First-principles data

Cs2MgHgBr6 (Fm-3m); DFT-r2SCAN; calculated minimum vertical gap between the valence and conduction bands: 1.12 eV
intermetallic MoPd4Pt4 (I4/mmm); DFT-r2SCAN; density: 16.02 g/cm³; energy relative to competing phases: 9 meV/atom; E_coh: 5.13 eV per atom; N(E_F): 0.76 per eV per atom
Li2ZnO2 (lithium zinc oxide) (P42/nmc); r2SCAN+D4; average volume per atom: 9.5 Å³/atom
Ca3MgTiN4 (P-1); DFT-r2SCAN; average volume per atom: 14.6 Å³/atom
Ca2VN3 (calcium vanadium nitride) (C2/c); DFT-r2SCAN; ΔE_f: -1.41 eV per atom
Sc2FeH2 (scandium iron hydride) (I4/mmm); DFT-r2SCAN; magnetization M: 0.00 μB/atom
AcOF (R-3m); DFT-r2SCAN; ΔE_f: -4.13 eV per atom
Hg2GeSe2S2 (C2); DFT-r2SCAN; magnetization M: 0.00 μB/atom